First-principles data

| Formula | Case | Theory | Remark | Electronic energy of the singlet relative to the triplet [eV] |
|---|---|---|---|---|
| gaseous NiF(iPr-amd) | name: (N,N'-diisopropylacetamidinato)fluoronickel | B2GP-PLYP-D3(BJ)//ωB97X-D3(BJ) | the singlet is spin-contaminated, so the true gap may differ much | 0.53 |
| gaseous In(NMe3)⁻ | triplet, in loosely held pieces, anion of: (trimethylamine)indium | B2GP-PLYP-D3(BJ)//ωB97X-D3(BJ) | the singlet is spin-contaminated, so the true gap is probably about twice this; another form is lower in this method | 0.14 |